[r2SCAN+rVV10] Al2O3(0001) (α phase, clean surface), I atom (bonded to Al of the surface) of reacted HI (split into I (on Al) and H (on O)), coverage 0.73 per nm² (remark: other products may be lower): bond length I-Al (to the surface) = 2.52 Å, height above the adsorbate-free surface's top heavy atom = 3.0 Å